Computed values

Within DFT-r2SCAN, B at the Σ5(001) twist GB in fcc Ir (interstitial solute, N/A = 1.35 nm⁻²) is found to have a min. B-Ir interatomic distance, d_min of 2.10 Å, a Bader charge on the boron solute of 0.35 e and a dilation normal to the GB plane relative to the clean GB of 0.06 Å.